At the r2SCAN+U+rVV10 level, haydeeite (Cu3Mg(OH)6Cl2) shows an average net Bader charge per Cu atom of 1.22 e, an average net Bader charge per Mg atom of 1.78 e, an average net Bader charge per O atom of -1.26 e, an average net Bader charge per H atom of 0.60 e and an average net Bader charge per Cl atom of -0.74 e.

At the r2SCAN meta-GGA level, Cu2 Se1 Te2 (#2) shows an average net Bader charge per Cu atom of 0.30 e, an average net Bader charge per Te atom of -0.03 e and an average net Bader charge per Se atom of -0.53 e.

At the r2SCAN+rVV10 level, Ac3 Cs3 Se8 U1 (#166) shows an average net Bader charge per Cs atom of 0.80 e, an average net Bader charge per Ac atom of 2.01 e, an average net Bader charge per U atom of 2.02 e and an average net Bader charge per Se atom of -1.30 e.

At the r2SCAN meta-GGA level, ordered Sr1.5Ca0.5NCl (#8) shows an average net Bader charge per Sr atom of 1.44 e, an average net Bader charge per Ca atom of 1.46 e, an average net Bader charge per N atom of -2.02 e and an average net Bader charge per Cl atom of -0.87 e.